Computed values

At the AM05 level, Sc4RuCo3 (P4/mmm) (remark: doubtful: the k-mesh, or the interpolation on it, may be too coarse) shows an average DOS within approximately ±0.2 eV of the Fermi level of 0.371 states/eV per atom.